formula	system	functional	remark	result
NH$_{3}$ adsorbate on a fluorinated m-ZrO$_{2}$($\bar{1}$11) slab, 18.0 F atoms/nm²	molecular adsorption, coverage 0.75 nm⁻²	r2SCAN+rVV10	the surface is metastable, as it has a lower form; a bond of the surface opens	closest bonding distance of adsorbate N to surface Zr 2.39 Å; shortest hydrogen bond donated by the adsorbate's N-H group, H···F distance 1.92 Å; largest Δd(N-H) on adsorption 0.005 Å
a-InGaZnO$_{4}$ cooled at a rate of 270 × 10¹² K/s	O atom (bonded to 3 In and 1 Zn; 2.59 Å from the defect) at an O vacancy (charge +2; the missing O was bonded to 1 In and 2 Ga; nearest metals Ga at 1.6 Å, Ga at 2.1 Å, In at 2.3 Å, In at 3.3 Å and Zn at 3.6 Å)	HSE06 on r2SCAN geometries	such values missed their lab check; a learned potential made the glass; includes a lasting rearrangement of the glass	¹⁷O NMR quadrupolar coupling parameter C_Q -2.83 MHz
phosphosilicate glass (PSG) with P:Si = 1:8 (Si$_{32}$P$_{4}$O$_{74}$ model)	one Cl2 molecule, at the top of the barrier in one periodic cell's bottleneck, closest contact 2.73 Å between Cl of the gas and O of the glass, opening centred 2.1 Å from the nearest atom of the undisturbed structure	r2SCAN+rVV10	the glass is a bond-switching model; what the saddle joins is unconfirmed; the top is approximate, as no saddle converged	highest harmonic normal-mode frequency of the gas species with the glass network fixed 540 cm^-1; 2nd largest harmonic wavenumber of the guest species with the host immobilized 220 cm^-1; 3rd highest guest harmonic frequency in the frozen-host approximation 190 cm^-1; harmonic vibrational frequency of the guest's 4th highest mode with the glass atoms frozen 140 cm^-1; harmonic vibrational frequency of the guest's 5th highest mode with the glass atoms frozen 80 cm^-1
breakdown of SiCl$_{2}$SiCl$_{3}$ already adsorbed on Ni/Si-terminated NiSi(111) into SiCl$_{3}$* and SiCl$_{2}$*	-	r2SCAN+rVV10//rev-vdW-DF2	not checked against measurements	energy of reaction with all species adsorbed separately -0.90 eV